Computed values

compound  symmetry  method  result
tetragonal Ho₂Pd₂Pb  P4/mbm, no. 127  DFT (r2SCAN)  permittivity at 633 nm (ε1) -0.26; permittivity at 633 nm (ε2) 18
monoclinic Cs₂YScTe₄  P2/m, no. 10  r2SCAN+rVV10 shifted to the HSE06 gap  refractive index at 589 nm (perpendicular to the ab plane) 2.73; refractive index at 589 nm (along b) 3.06; refractive index at 589 nm (along a) 3.06
tetragonal Ta₂W  I4/mmm, no. 139  DFT (r2SCAN)  reflectance (450 nm) 49 %; reflectance (550 nm) 50 %; reflectance (633 nm) 51 %; reflectance (650 nm) 51 %
tetragonal CoPt₂  I4/mmm, no. 139  DFT (r2SCAN)  sizes of spin moments (with spin-orbit coupling, Co) 2.24 μB; sizes of spin moments (with spin-orbit coupling, Pt) 0.31 μB; net spin moment (with spin-orbit coupling) 2.74 μB per formula unit
monoclinic Se  Cc, no. 9  r2SCAN+rVV10  elastic constant (C44) 2.5 GPa; elastic constant (C55) 4.0 GPa; elastic constant (C66) 3.9 GPa; elastic constant (C15) 0.2 GPa; elastic constant (C25) 1.6 GPa; elastic constant (C35) -3.7 GPa
orthorhombic Au₃Zn₄  Immm, no. 71  DFT (r2SCAN)  plasma frequency 8.04 eV; rms Fermi velocity 12.6 ×10⁵ m/s; resistivity times mean free path 10.0 ×10⁻¹⁶ Ω m²; lowest plasma frequency 6.87 eV; highest plasma frequency 8.63 eV; resistivity times mean free path along best axis 9.08 ×10⁻¹⁶ Ω m²
monoclinic Rb₃Ce₂ZrS₆  C2/m, no. 12  r2SCAN+rVV10  formation energy -1.96 eV/atom
triclinic Nb₃V(PO₄)₆  P1, no. 1  r2SCAN+U  log moment slope with log volume -0.01; hydrostatic bulk modulus 69.1 GPa
TiMnCoSi  F-43m  DFT (r2SCAN)  bulk over shear modulus 1.55; longitudinal sound speed 8.03 km/s; transverse sound speed 4.73 km/s; mean sound speed 5.24 km/s; Debye temperature 693 K; minimum lattice thermal conductivity 1.9 W/(m K)
monoclinic Mn₃(PO₄)₂  P2₁/c, no. 14  hybrid DFT (HSE06)  calculated band gap 4.62 eV
tetragonal ordered LaAg₂In₀.₅Ga₁.₅  P4̄m2, no. 115  DFT (r2SCAN)  field gradient Vzz (La) 5.31 ×10²¹ V/m²; field gradient's asymmetry (La) 0.19; quadrupole coupling size (La) 26.5 MHz; highest NQR line (La) 5.65 MHz; field gradient Vzz (In) -9.34 ×10²¹ V/m²; field gradient's asymmetry (In) 0.00
Na2LiNpO4  P2/m  r2SCAN+U  sizes of spin moments (with spin-orbit coupling, Np) 1.61 μB; net spin moment (with spin-orbit coupling) 1.90 μB per formula unit